r2SCAN+D3(BJ) run on Ta2TiMoS8 (space group Pmm2) finished: a-axis length = 3.272 Å, lattice parameter b = 12.19 Å, unit cell dimension c = 5.730 Å, density = 5.539 g/cm^3, average nearest-neighbor distance = 2.435 Å, minimum first-shell distance around Ta = 2.451 Å
GGA-PBEsol run on orthorhombic In₃GaSb₂P₂ (space group Cmm2, orthorhombic) finished: a-axis length = 8.558 Å, lattice parameter b = 8.643 Å, unit cell dimension c = 6.113 Å, density = 5.286 g/cm^3, average nearest-neighbor distance = 2.543 Å, minimum first-shell distance around Ga = 2.433 Å